When a Zn atom (bonded to 4 O; 2.52 Å from the defect) at interstitial H (charge +1; as a hydroxyl; nearest metals Zn at 2.5 Å, In at 2.6 Å, In at 2.6 Å, In at 2.7 Å and Ga at 2.9 Å) in low-density a-InGaZnO4 model with ρ = 5.53 g·cm⁻³ is calculated with LAK on r2SCAN geometries (remark: such values missed their lab check; a learned potential made the glass), the quadrupole coupling C_Q of ⁶⁷Zn is -9.4 MHz.